{"formula": "trigonal K-Hg compound K₂Hg₇", "sg": "P3̄m1", "case": "(101̄0) face, top layer Hg, then K", "xc": "r²SCAN", "surface energy [J/m²]": 0.3}
{"formula": "tetragonal RhLaAsN", "sg": "P4/nmm", "case": "(102) face, top layer half a layer of N, then Rh", "xc": "r²SCAN", "surface energy [J/m²]": 0.8}
{"formula": "monoclinic lanthanum platinum germanide LaPt₂Ge₂", "sg": "P2₁/c", "case": "(001) face, top layer Pt, then LaPtGe", "xc": "r²SCAN", "surface energy [J/m²]": 1.2}
{"formula": "monoclinic calcium aluminum nitride Ca₃AlN₃", "sg": "P2₁/c", "case": "(100) face, top layer Ca, then Ca and N", "xc": "r²SCAN", "surface energy [J/m²]": 1.1}
{"formula": "orthorhombic silver gallium selenide AgGaSe₂", "sg": "Pmn2₁", "case": "(110) face, top layer Ag, then Se", "xc": "r2SCAN+rVV10", "surface energy [J/m²]": 0.4}
{"formula": "rhombohedral InCdSbTe", "sg": "R3m", "case": "(112̄0) face, top layer InCdSbTe, then InCdSbTe", "xc": "r2SCAN+rVV10", "surface energy [J/m²]": 0.5}
{"formula": "monoclinic sodium lithium aluminum fluoride Na₂LiAlF₆", "sg": "P2₁/c", "case": "(101̄) face, top layer F, then F", "xc": "r²SCAN", "surface energy [J/m²]": 0.6}
{"formula": "Fe2BP3O12", "sg": "P63/m", "case": "(0001) surface, ending in Fe over 3 O", "xc": "r2SCAN+U", "surface energy [J/m²]": 0.8}
{"formula": "Sc3ZnO", "sg": "Pm-3m", "case": "(110) surface, ending in half a plane of Sc over ScZnO", "xc": "r²SCAN", "surface energy [J/m²]": 1.7}
{"formula": "triclinic manganese niobium fluoride MnNbF₆", "sg": "P1̄", "case": "(101) face, top layer F, then 2 F", "xc": "r2SCAN+U", "surface energy [J/m²]": 0.2}
{"formula": "orthorhombic manganese boride MnB₄", "sg": "Pnnm", "case": "(101) face, top layer B, then B and Mn", "xc": "r²SCAN", "surface energy [J/m²]": 2.1}
{"formula": "monoclinic C₂H₃KS₃", "sg": "P2₁/c", "case": "(001) face, top layer H, then S", "xc": "r2SCAN+rVV10", "surface energy [J/m²]": 0.2}
{"formula": "monoclinic titanium selenide Ti₃Se₄", "sg": "C2/m", "case": "(201̄) face, top layer Se, then Se and Ti", "xc": "r²SCAN", "surface energy [J/m²]": 0.3}
{"formula": "L10 GaMn", "sg": "P4/mmm", "case": "(100) face, top layer half a layer of Mn, then Ga", "xc": "r²SCAN", "surface energy [J/m²]": 1.5}
{"formula": "triclinic AlCuCOCl₄", "sg": "P1̄", "case": "(010) face, top layer half a layer of Cl, then O", "xc": "r2SCAN+rVV10", "surface energy [J/m²]": 0.1}
{"formula": "TaWB", "sg": "Cmcm", "case": "(010) surface, ending in B over Ta", "xc": "r²SCAN", "surface energy [J/m²]": 3.5}
{"formula": "cubic Ru-Mn-Al compound Ru₂MnAl", "sg": "Fm3̄m", "case": "(110) face, top layer Ru₂MnAl, then Ru₂MnAl", "xc": "r²SCAN", "surface energy [J/m²]": 2.6}
{"formula": "orthorhombic HgSrGeSe₄", "sg": "Ama2", "case": "(100) face, top layer half a layer of Sr, then Se", "xc": "r2SCAN+rVV10", "surface energy [J/m²]": 0.5}
{"formula": "monoclinic TeSe₂", "sg": "C2", "case": "(100) face, top layer Se, then Te", "xc": "r2SCAN+rVV10", "surface energy [J/m²]": 0.2}
{"formula": "Chevrel-phase Mo₆YbS₈", "case": "(101̄1) face, top layer half a layer of Yb, then S", "xc": "r²SCAN", "surface energy [J/m²]": 0.6}
{"formula": "orthorhombic titanium germanide Ti₅Ge₄", "sg": "Pnma", "case": "(100) face, top layer Ge, then 2 Ti and 2 Ti", "xc": "r²SCAN", "surface energy [J/m²]": 1.9}
{"formula": "YMnSi", "sg": "P4/nmm", "case": "(103) surface, ending in Si over Y (out of YMn), Mn (out of YMn) and Si", "xc": "r²SCAN", "surface energy [J/m²]": 1.6}
{"formula": "monoclinic Yb-Cu-Ga compound YbCuGa₃", "sg": "C2/m", "case": "(010) face, top layer YbCuGa₃, then YbCuGa₃", "xc": "r²SCAN", "surface energy [J/m²]": 1.1}
{"formula": "triclinic C₁₄H₂₀CuN₄O₁₂Zn", "sg": "P1̄", "case": "(100) face, top layer O, then H and HO", "xc": "r2SCAN+rVV10", "surface energy [J/m²]": 0.3}